According to PBEsol on rescaled r2SCAN geometries, an excess carbon atom in a-Ta50Si20N30 (single cell, lowest-energy configuration, local environment Ta (2.06, 2.09, 2.23, 2.31, 2.36, 2.44 Å), no ZPE) (remark: not checked against measurements; a most stable site has a host atom moved to another place, and a lower one may have been missed; a learned potential made the glass) has a solution energy at the most stable site (per atom, from diamond) of -0.43 eV.

According to PBEsol on rescaled r2SCAN geometries, an excess sulfur atom in a-Ti35Si22N43 (mean of the supercells, without zero-point correction) (remark: not checked against measurements; a site's energy may be too low, if the glass itself settled; a most stable site has a host atom moved to another place, and a lower one may have been missed; the glass itself settled at a site, which makes this unsure; a learned potential made the glass) has a solution energy at the most stable site (per atom, from triplet S2 gas) of -2.41 eV.

At the r2SCAN meta-GGA level, an excess bromine atom in a-Ti35Si22N43 (mean of the supercells, without zero-point correction) (remark: not checked against measurements; a site's energy may be too low, if the glass itself settled; a most stable site has a host atom moved to another place, and a lower one may have been missed; the glass itself settled at a site, which makes this unsure; a learned potential made the glass) shows a solution energy at the most stable site (per atom, from Br2 gas) of -1.03 eV.

At the RPBE on rescaled r2SCAN geometries level, an excess carbon atom in a-TiN (one simulation cell, preferred (lowest-energy) site, with Ti at 2.00, 2.11, 2.12, 2.16, 2.51 Å, ZPE neglected) (remark: not checked against measurements; a site's energy may be too low, if the glass itself settled; a most stable site has a host atom moved to another place, and a lower one may have been missed; a learned potential made the glass) shows a solution energy at the most stable site (per atom, from diamond) of -0.27 eV.

At the RPBE on rescaled r2SCAN geometries level, an excess argon atom in a-Ru50Ta50 (in one cell, at the most stable site, with nearby atoms Ru 2.44, Ru 2.67, Ta 2.67, Ru 2.75, Ta 2.75, Ta 2.77 Å away, without zero-point energy) (remark: not checked against measurements; a site's energy may be too low, if the glass itself settled; a most stable site has a host atom moved to another place, and a lower one may have been missed; a learned potential made the glass) shows a solution energy at the most stable site (per atom, from Ar gas) of 6.41 eV.

According to r2SCAN meta-GGA, an excess oxygen atom in a-Ru80P20 (single-cell value, strongest binding site, Ru neighbor distances 1.99/2.02/2.03/2.08 Å, w/o ZPE) (remark: not checked against measurements; a learned potential made the glass) has a solution energy at the most stable site (per atom, from triplet O2 gas) of -0.88 eV.

According to r2SCAN meta-GGA, an excess chlorine atom in a-Mo2C (in one cell, at the most stable site, with nearby atoms Mo 2.34, Mo 2.41, Mo 2.44, Mo 2.54, Mo 2.70, Mo 2.95, Mo 2.99 Å away, without zero-point energy) (remark: not checked against measurements; the glass itself settled at a site, which makes this unsure; a most stable site has a host atom moved to another place, and a lower one may have been missed; a learned potential made the glass) has a solution energy at the most stable site (per atom, from Cl2 gas) of 1.15 eV.

At the r2SCAN meta-GGA level, an excess hydrogen atom in a-W2C (one simulation cell, energetically preferred site, three W atoms at 1.86, 1.86 and 1.89 Å, ZPE neglected) (remark: not checked against measurements; a learned potential made the glass) shows a solution energy at the most stable site (per atom, from H2 gas) of -0.23 eV.

At the PBEsol on rescaled r2SCAN geometries level, an excess hydrogen atom in a-Ru70Ta30 (mean of the supercells, without zero-point correction) (remark: the same calculation in r2SCAN missed its lab check on diffusion barriers; a learned potential made the glass) shows a solution energy at the most stable site (per atom, from H2 gas) of -0.39 eV.

At the PBEsol on rescaled r2SCAN geometries level, an excess oxygen atom in a-Hf41Si11N48 (mean of the supercells, without zero-point correction) (remark: not checked against measurements; a most stable site has a host atom moved to another place, and a lower one may have been missed; a learned potential made the glass) shows a solution energy at the most stable site (per atom, from triplet O2 gas) of -5.00 eV.

According to r2SCAN meta-GGA, an excess helium atom in a-Ru50Ta50 (in one cell, at the most stable site, with nearby atoms Ta 1.96, Ru 2.42, Ru 2.56 Å away, without zero-point energy) (remark: not checked against measurements; a site's energy may be too low, if the glass itself settled; a learned potential made the glass) has a solution energy at the most stable site (per atom, from He gas) of 2.81 eV.

At the r2SCAN meta-GGA level, an excess boron atom in a-Ti35Si22N43 (in one cell, at the most stable site, with nearby atoms Si 1.96, Si 1.99, Si 2.01, Si 2.28, Ti 2.45, Ti 2.73, Ti 2.78 Å away, without zero-point energy) (remark: not checked against measurements; a learned potential made the glass) shows a solution energy at the most stable site (per atom, from α-rhombohedral B) of -0.68 eV.

At the r2SCAN meta-GGA level, an excess sulfur atom in a-Ta2N (in one cell, at the most stable site, with nearby atoms Ta 2.38, Ta 2.39, Ta 2.41, Ta 2.47, Ta 2.53, Ta 2.62, Ta 2.93 Å away, without zero-point energy) (remark: not checked against measurements; a most stable site has a host atom moved to another place, and a lower one may have been missed; a learned potential made the glass) shows a solution energy at the most stable site (per atom, from triplet S2 gas) of -2.49 eV.

At the PBEsol on rescaled r2SCAN geometries level, an excess hydrogen atom in a-TaC (one simulation cell, energetically preferred site, three Ta atoms at 1.93, 2.00 and 2.05 Å, ZPE neglected) (remark: not checked against measurements; a learned potential made the glass) shows a solution energy at the most stable site (per atom, from H2 gas) of -0.47 eV.

At the r2SCAN meta-GGA level, an excess fluorine atom in a-Ta2N (one simulation cell, energetically preferred site, three Ta atoms at 2.07, 2.09 and 2.51 Å, ZPE neglected) (remark: not checked against measurements; a site's energy may be too low, if the glass itself settled; a most stable site has a host atom moved to another place, and a lower one may have been missed; a learned potential made the glass) shows a solution energy at the most stable site (per atom, from F2 gas) of -3.65 eV.

According to PBEsol on rescaled r2SCAN geometries, an excess sulfur atom in a-WSi2 (in one cell, at the most stable site, with nearby atoms W 2.34, W 2.40, W 2.40, Si 2.41 Å away, without zero-point energy) (remark: not checked against measurements; a most stable site has a host atom moved to another place, and a lower one may have been missed; a learned potential made the glass) has a solution energy at the most stable site (per atom, from triplet S2 gas) of -1.25 eV.

According to r2SCAN meta-GGA, an extra Cl atom in amorphous W2N (in one cell, at the most stable site, with nearby atoms W 2.54, W 2.56, W 2.63, N 2.79, N 2.82, W 3.00, W 3.13, W 3.17 Å away, without zero-point energy) (remark: not checked against measurements; the glass itself settled at a site, which makes this unsure; a cell of the glass isn't fully settled; a most stable site has a host atom moved to another place, and a lower one may have been missed; a learned potential made the glass) has a solution energy at the most stable site (per atom, from Cl2 gas) of -0.48 eV.

According to r2SCAN meta-GGA, an excess oxygen atom in a-Zr41Si11N48 (mean of the supercells, without zero-point correction) (remark: not checked against measurements; a most stable site has a host atom moved to another place, and a lower one may have been missed; the glass itself settled at a site, which makes this unsure; a site's energy may be too low, if the glass itself settled; a learned potential made the glass) has a solution energy at the most stable site (per atom, from triplet O2 gas) of -5.24 eV.

According to r2SCAN meta-GGA, an excess nitrogen atom in a-Mo2C (mean of the supercells, without zero-point correction) (remark: not checked against measurements; a most stable site has a host atom moved to another place, and a lower one may have been missed; a cell of the glass isn't fully settled; a learned potential made the glass) has a solution energy at the most stable site (per atom, from N2 gas) of -1.21 eV.

According to RPBE on rescaled r2SCAN geometries, an excess fluorine atom in a-Ru37Ta37N26 (in one cell, at the most stable site, with nearby atoms Ta 2.11, Ta 2.20, Ta 2.23, N 2.31, Ta 2.69 Å away, without zero-point energy) (remark: not checked against measurements; a learned potential made the glass) has a solution energy at the most stable site (per atom, from F2 gas) of -2.06 eV.

At the r2SCAN meta-GGA level, an extra C atom in amorphous TaN (mean over cells, without zero-point energy) (remark: not checked against measurements; the glass itself settled at a site, which makes this unsure; a most stable site has a host atom moved to another place, and a lower one may have been missed; a learned potential made the glass) shows a solution energy at the most stable site (per atom, from diamond) of -0.99 eV.

At the PBEsol on rescaled r2SCAN geometries level, an excess carbon atom in a-W64B20N16 (single cell, lowest-energy configuration, local environment W (2.12, 2.12, 2.13, 2.13, 2.21, 2.21 Å), no ZPE) (remark: not checked against measurements; a cell of the glass isn't fully settled; a learned potential made the glass) shows a solution energy at the most stable site (per atom, from diamond) of -0.32 eV.

According to PBEsol on rescaled r2SCAN geometries, an excess oxygen atom in a-W2N (single-cell value, strongest binding site, W neighbor distances 2.09/2.16/2.22/2.25 Å, w/o ZPE) (remark: not checked against measurements; a site's energy may be too low, if the glass itself settled; a cell of the glass isn't fully settled; a most stable site has a host atom moved to another place, and a lower one may have been missed; a learned potential made the glass) has a solution energy at the most stable site (per atom, from triplet O2 gas) of -3.74 eV.

At the r2SCAN meta-GGA level, an excess carbon atom in a-Ta50C25N25 (mean of the supercells, without zero-point correction) (remark: not checked against measurements; a most stable site has a host atom moved to another place, and a lower one may have been missed; a learned potential made the glass) shows a solution energy at the most stable site (per atom, from diamond) of -0.44 eV.